Simulation summary

Experiment gives unstrained Cu2CdGeS4 (orthorhombic, Pmn21) a band gap of 2.05 eV. We ran r²SCAN on wurtzite-stannite Cu2CdGeS4 (space group Pmn21) (+0.5% biaxial strain in the (010) plane) and found that its calculated E_g is 0.79 eV. We ran SCAN on Ni6CoFeB4 (space group Amm2) and found that its calculated E_g is 0.00 eV. We ran PBEsol on Al5Cr2V2 (space group Immm) (+2% biaxial strain in the (001) plane, other dimensions held) and found that its calculated E_g is 0.00 eV. We ran HISS on NbCaS3 (space group Pm-3m) (on the lattice of SrNbS3) and found that its calculated E_g is 0.00 eV. We ran PBEsol on CuCoTi2 (space group I4/mmm) and found that its calculated E_g is 0.00 eV. We ran HSE06 on GaNaTe2 (space group P-4m2) (+1% biaxial strain in the (001) plane, other dimensions held) and found that its calculated E_g is 1.09 eV. We ran PBEsol on Cu2BaSi (space group Pmmn) and found that its calculated E_g is 0.00 eV. When C3ClBrTe3 (space group P21/c) (at 4 GPa) is calculated with r2SCAN+D3(BJ), the calculated E_g is 0.60 eV.